Simulation summary

In experiments on Co (fcc, Fm-3m), the work function is 5 eV. r2SCAN+rVV10 on rescaled PBEsol geometries predicts that cubic Co(112) (Fm3̄m) (miscut from (111), without reconstruction) (remark: not checked against measurements) has a vacuum work function of 4.7 eV.
DFT (r2SCAN) gives a C–Sn defect pair (C_O–Sn_Ga) in beta-Ga₂O₃ (C2/m) (charge state -1, O site with 4 Ga neighbours at 1.87–2.07 Å and Ga site with 6 O neighbours at 1.94–2.07 Å) a Bader partial charge q on one oxygen atom lying 2.6 Å from the defect center of -1.32 e, an O Bader charge averaged over 4 atoms located 3.1 Å from the center of the defect of -1.31 e, an O Bader charge averaged over 2 atoms located 3.8 Å from the center of the defect of -1.31 e and a Bader partial charge q on one oxygen atom lying 3.9 Å from the defect center of -1.31 e.
r2SCAN+rVV10 predicts that one Ar atom in non-crystalline Y₂Si₂O₇ (at one cell's bottleneck, in a ring of 2 Y, 3 Si and 5 O atoms, centred 1.68 Å from the nearest atom of the undisturbed glass, closest contact Ar to O 2.43 Å, at the transition state) (remark: a learned potential made the glass) has a harmonic wavenumber ν̃ of the highest-frequency guest mode in a rigid glass matrix of 310 cm-1 and a 2nd highest guest harmonic frequency in the frozen-host approximation of 200 cm-1.
r2SCAN with semicore states gives amorphous In-Ga-O with In:Ga = 3:1 (undefected) (remark: such values missed their lab check; a learned potential made the glass) a mean absolute ¹⁷O quadrupolar coupling constant C_Q averaged over 8 quenched samples of 3.46 MHz, a smallest site-averaged ¹⁷O C_Q magnitude among 8 quenched models of 3.13 MHz, a mean absolute C_Q(¹⁷O), max. of 8 quenched samples of 3.67 MHz, a 1σ sample-to-sample spread in the mean absolute ¹⁷O quadrupolar coupling constant C_Q across 8 quenched samples of 0.18 MHz, a gallium-71 mean absolute C_Q (average of 8 quenched samples) of 17.5 MHz and an average magnitude of the ⁷¹Ga quadrupole coupling constant C_Q, minimum of 8 quenched samples of 15.7 MHz.
DFT (r2SCAN) gives Ti substituting for Sc at the coincidence interface of Al3Sc(111) with Ti-terminated TiN(111) (area per solute 0.87 nm², supercell with 1:4 surface cells, rotation angle 0°, in-plane strains in TiN of -3.4% and -3.4%) (remark: not checked against measurements; an idealized interface, with no sites tried inside the TiN; the conductor would break within itself first) a free-surface segregation energy from a substitutional site in bulk Al₃Sc (negative if bound), solute on the Al₃Sc fracture surface of -0.24 eV.
r2SCAN + defect scattering theory gives an O–vacancy defect pair (Oᵢ–V_Al) in trigonal Pd₂Al₃ (P3̄m1) (V_Al on the 1a site) (remark: not checked against measurements; only metastable, as the same atoms are lower as a pair) a direction-averaged residual resistivity per atomic percent in the dilute limit of 33.5 μΩ cm per at.%, an a-axis residual resistivity per atomic percent in the dilute limit of 27.6 μΩ cm per at.% and a specific residual resistivity along the c axis (dilute limit) of 45.4 μΩ cm per at.%.
binary-encounter-Bethe (BEB) theory on G0W0 levels//ωB97X-D3(BJ) gives gaseous TeHCl (name: chlorohydridotellurium) (remark: not checked against measurements) a total electron impact ionisation cross-section at 10 eV of 0.340 Å², a total electron impact ionisation cross-section at 12 eV of 0.941 Å², a total electron impact ionisation cross-section at 15 eV of 2.48 Å², a total electron impact ionisation cross-section at 20 eV of 4.84 Å², a total electron impact ionisation cross-section at 30 eV of 7.66 Å² and a total electron impact ionisation cross-section at 50 eV of 9.33 Å².
HSE06 on r2SCAN geometries predicts that an In atom (bonded to 5 O; 3.88 Å from the defect) at an O vacancy holding one H (charge -1; as H on metal; the missing O was bonded to 3 In and 1 Zn; nearest metals In at 1.9 Å, Zn at 2.2 Å, In at 2.3 Å, In at 2.5 Å and Ga at 3.2 Å) in amorphous In-Ga-Zn oxide (In:Ga:Zn = 4:1:1) (remark: such values missed their lab check, which had only other elements; a learned potential made the glass; it may ionize in a larger cell; metals trap two of the electrons, and in HSE06 such forms are almost never as stable as charge +1) has a ¹¹⁵In C_Q of 191 MHz.